Computed values

| Crystal | Symmetry | System | Theory | Result | observed |
|---|---|---|---|---|---|
| Na2CuClBr2 | #156 | - | PET-OMat-S (machine-learned potential) | lowest zone-center optical phonon frequency (negative if imaginary) -48.38 cm^-1 | - |
| Sc3MoN | Pm-3m | - | DFT-PBEsol | lowest zone-center optical phonon frequency (negative if imaginary) 136.5 cm^-1 | - |
| FeS2 | #58 | in the FeSe2 lattice | DFT-r2SCAN | lowest zone-center optical phonon frequency (negative if imaginary) 157.2 cm^-1 | - |
| Tl2CdGeTe4 | #121 | - | DFT-PBE | lowest zone-center optical phonon frequency (negative if imaginary) 20.51 cm^-1 | - |
| t-ZrO2 | - | - | MACE-MPA-0 (machine-learned potential) | lowest zone-center optical phonon frequency (negative if imaginary) -35.79 cm^-1 | - |
| NiAs-type TiAs | #194 | - | DFT-r2SCAN | lowest zone-center optical phonon frequency (negative if imaginary) 190.6 cm^-1 | - |
| FeCoNi2 | #164 | - | EAM (force field) | lowest zone-center optical phonon frequency (negative if imaginary) 91.41 cm^-1 | - |
| Au5CuSn6 | P-3m1 | - | SevenNet-0 (machine-learned potential) | lowest zone-center optical phonon frequency (negative if imaginary) 20.38 cm^-1 | - |
| InGa5As6 | #156 | [0001] axis strained uniaxially by -1% | MACE-MPA-0+D3(BJ) (machine-learned potential) | lowest zone-center optical phonon frequency (negative if imaginary) 31.62 cm^-1 | - |
| PdCoNi2 | #216 | - | PET-OMat-S (machine-learned potential) | lowest zone-center optical phonon frequency (negative if imaginary) 152.6 cm^-1 | - |
| ordered Sn0.5Ge0.5O2 | #65 | - | DFT (LDA) | lowest zone-center optical phonon frequency (negative if imaginary) 57.97 cm^-1 | - |
| BaSrFeH6 | #216 | in the BaCaFeH6 lattice | DFT-PBEsol | lowest zone-center optical phonon frequency (negative if imaginary) 125.9 cm^-1 | - |
| rhombohedral CsGeI3 | - | - | DFT-PBEsol | lowest zone-center optical phonon frequency (negative if imaginary) 22.53 cm^-1 | - |
| In3GaN3Sb | #25 | - | MACE-MPA-0 (machine-learned potential) | lowest zone-center optical phonon frequency (negative if imaginary) 53.22 cm^-1 | - |
| ordered Cd0.5Hg0.5Te | #156 | [11-20] axis strained uniaxially by -0.5% | DFT-PBE | lowest zone-center optical phonon frequency (negative if imaginary) 20.66 cm^-1 | - |
| Li2AgSn | #216 | - | DFT-PBEsol | lowest zone-center optical phonon frequency (negative if imaginary) 127.4 cm^-1 | - |
| alpha-Zr | P63/mmc | -3% biaxial strain in the (10-10) plane | DFT-PBE | lowest zone-center optical phonon frequency (negative if imaginary) 65.54 cm^-1 | - |
| ordered Zr0.5Ti0.5O2 | #65 | - | rigid-ion Morse (force field) | lowest zone-center optical phonon frequency (negative if imaginary) 179.3 cm^-1 | - |
| ordered Ge0.9Si0.1 | #160 | - | Tersoff (force field) | lowest zone-center optical phonon frequency (negative if imaginary) 61.21 cm^-1 | - |
| alpha-V2O5 | Pmmn | at 0.5 GPa | PBE+D3(BJ) | lowest zone-center optical phonon frequency (negative if imaginary) 67.33 cm^-1; average electronic part of the relative permittivity 5.692; mean long-wavelength refractive index 2.386 | V2O5 (Pmmn) at ambient pressure: electronic permittivity 4, refractive index 2.42 |
| rock-salt SnP | #225 | +4.5% [001] uniaxial strain, lateral dimensions fixed | DFT-PBEsol | lowest zone-center optical phonon frequency (negative if imaginary) -99.81 cm^-1 | - |
| LiSb2 | #63 | - | PET-OMat-S (machine-learned potential) | lowest zone-center optical phonon frequency (negative if imaginary) -67.55 cm^-1 | - |
| ordered Mg0.5Hg0.5S | #115 | -1.2% biaxial strain parallel to (001) | DFT-PBEsol | lowest zone-center optical phonon frequency (negative if imaginary) 49.98 cm^-1 | - |
| TiCoGe2Si2 | #160 | - | MACE-MPA-0 (machine-learned potential) | lowest zone-center optical phonon frequency (negative if imaginary) 136.1 cm^-1 | - |
| Mg2CdPAs | #156 | - | DFT-PBE | lowest zone-center optical phonon frequency (negative if imaginary) 105.6 cm^-1 | - |
| Mo7Ag | #12 | - | PET-OMat-S (machine-learned potential) | lowest zone-center optical phonon frequency (negative if imaginary) 77.96 cm^-1 | - |
| ordered AlAs0.5Sb0.5 | #160 | - | DFT (LDA) | lowest zone-center optical phonon frequency (negative if imaginary) 56.38 cm^-1 | - |
| Hf2Sn3O10 | #65 | - | DFT-PBE | lowest zone-center optical phonon frequency (negative if imaginary) 59.51 cm^-1 | - |
| Pd4BC | #97 | - | PET-OMat-S (machine-learned potential) | lowest zone-center optical phonon frequency (negative if imaginary) -191.5 cm^-1 | - |
| SrPbF4 | #123 | in the SrCaF4 lattice | DFT-PBEsol | lowest zone-center optical phonon frequency (negative if imaginary) 95.67 cm^-1 | - |
| TiMo3S8 | #187 | - | rVV10 | lowest zone-center optical phonon frequency (negative if imaginary) 18.70 cm^-1 | - |
| ZrTe2 | #164 | +2.25% biaxial strain parallel to (0001) | PBE+D3(BJ) | lowest zone-center optical phonon frequency (negative if imaginary) 101.1 cm^-1 | - |